## monoclinic β polymorph of Ga2O3 (C2/m) with O-site I doping (site fraction 5.56%, dopant density 3.2×10²¹/cm³), periodic charge-neutral dopants, site bordering 3 Ga (1 fourfold-coordinated), lattice of the undoped crystal from r2SCAN, no spin-orbit coupling
TASK on r2SCAN geometries results
remark: not checked against measurements
penetration of the Fermi level into the conduction band of the impurity-free host with as many electrons in a uniform positive background: 1.837 eV

## amorphous Al2O3 film on amorphous InGaZnO4, O vacancy with added S (charge 0; 0.3 Å into the amorphous Al2O3 from the interface; nearest its centre are S at 0.0 Å, Al at 2.2 Å and Al at 2.4 Å) in a stack
PBEsol on HSE06 geometries results
remark: atoms' shifts narrowly missed their lab check; one small model of the interface; includes a wider rearrangement of the stack
defect-induced initial-state ΔEB(O 1s) for one atom at a distance of 3.3 Å from the defect center: 0.10 eV
defect-induced initial-state ΔEB(O 1s) for one atom at a distance of 3.4 Å from the defect center: -0.09 eV
defect-induced initial-state ΔEB(Al 2p) for one atom at a distance of 3.6 Å from the defect center: -0.28 eV
defect-induced initial-state ΔEB(O 1s) for one atom at a distance of 3.7 Å from the defect center: -0.99 eV

## homogeneous gas-phase protolytic reaction between Al(C2H5)F2 and HF producing AlF3 and C2H6
PW6B95-D3(BJ)//ωB97X-D3(BJ) results
298 K reaction enthalpy: -169.9 kJ/mol

## Cl_O in the TiN(001)/a-Ta2O5/TiN(001) stack with 5.2 excess O per nm², distance to the outermost electrode plane 2.2 Å, interface 1, neighbours: 1 Ta, 1 Ti, sheet density 8.6×10¹³ cm⁻²
r2SCAN meta-GGA results
remark: one site in one model; not checked against measurements
E_f at the electrode's EF (Cl2 and O2 molecule references): 2.87 eV

## P diffusing along the Σ11 (113)[1-10] STGB of fcc Cu
RPBE results
remark: the same calculation in r2SCAN missed its lab check
relative energy of substitutional P, referenced to the most stable P state there: 0.00 eV
relative energy of the substitutional P–vacancy pair on Cu sites, referenced to the most stable P state there: 0.66 eV
ΔE of the P interstitial or interstitialcy vs. the most stable P configuration there: 0.47 eV

## the reaction AlH2(acac)* → AlH(acac)* + H* on Al-terminated NiAl(100), acac: acetylacetonate
harmonic transition-state theory on RPBE//rev-vdW-DF2 results
log10(k_rev/s⁻¹) at 300 °C, per site at unit coverages: 10.3
log10 of the reactive sticking coefficient at 300 °C: 0.0

## PtAl2 [No. 225], Be incorporated on the Al sublattice
r2SCAN meta-GGA results
net Bader charge of beryllium: 1.50 e
local magnetic moment on Be: 0 Bohr magnetons
V_rel: -5.6 Å³
d_min(Be-Pt): 2.50 angstrom
d_min(Be-Al): 2.92 angstrom

## alpha-phase Al2O3 with a clean exposed (1-102) plane, ordered monolayer of the phosphonic acid C12H27O3P (R-PO(OH)2 → RPO3H* + H*, R = dodecyl, H* on a surface anion), Γ = 4.11 molecules nm⁻², 1/cell
rev-vdW-DF2 results
remark: this kind of calculation missed its lab check
SAM thickness (uncoated surface's top atom to molecules' top atom, H atoms excluded): 13.6 angstrom

## added Bi atom in a-Ti38B25N37, optimized from starting points in the largest free-volume pockets, avg. over sites
RPBE on r2SCAN geometries results
remark: the same calculation in r2SCAN missed its lab check; a learned potential made the glass; other atoms move most in some hops; single hops understate the barrier to diffusion
lowest hopping barrier (single jump): 2.78 eV
transition-state solution energy for the easiest hop, relative to bulk bismuth: 6.20 eV

## Al7BN8 [Cm], interstitial Li, an ordered alloy
r2SCAN meta-GGA results
distance between Li and its nearest neighbor N in the +1 charge state: 1.84 angstrom
distance between Li and its nearest neighbor N in the 0 charge state: 1.82 angstrom

## monoclinic HfO2 [No. 14], Lu incorporated on the Hf sublattice adjacent to Zr incorporated on the Hf sublattice, charge +1, spin 1, about C1 symmetry, nucleus: O with 2 Hf at 2.04 to 2.09 Å and 1 Lu at 2.13 Å, 2.84 Å from the atom with the most spin
DD-PBE0 on HSE06 geometries results
isotropic hyperfine parameter a for ¹⁷O: -4.62 MHz
uniaxial hyperfine constant b of the oxygen-17 nucleus (A∥ = a + 2b): -2.66 MHz
¹⁷O quadrupolar coupling constant CQ: 1.35 MHz
spin density integrated over the atom's Voronoi cell: 0.055 electrons

## initially bare Au(111), after adsorbing 6.9 Cl per nm², 0.87 nm² cell
r2SCAN+rVV10 results
remark: a rebuilt layer, which a real surface needn't reach; from a provisional projection
ICOHP_avg before modification (unbroken backbonds to Au neighbors, lifted surface Au coordinated to 2 added Cl): -0.74 eV
post-modification mean ICOHP of intact back-bonds to Au, for lifted surface Au bonded to 2 added Cl: -0.36 eV